Q: What does SevenNet-0 (machine-learned potential) give for CrMo$_3$Nb$_2$ in R$\bar{3}$m?
A: The formation enthalpy is -0.09 eV atom⁻¹.

Q: What does PBEsol+DMFT give for BrIS$_2$V in P$\bar{1}$?
A: The largest screened d-shell local moment in the paramagnetic phase is 0.093 μ_B and the maximum instantaneous local moment of a d shell is 1.732 μ_B.

Task: estimate the DFT (r2SCAN) result for RuV$_3$ in Fm$\bar{3}$m.
Answer: unit cell dimension a 5.945 Å, ρ$_{calc}$ 8.025 g/cm3 and mean nearest-neighbour distance 2.574 Å

Q: What does DFT (PBEsol) give for Ag$_4$K$_3$RbSe$_4$ in I4mm (remark: doubtful)?
A: The directionally averaged hole effective mass (harmonic mean) is 0.278 m_0.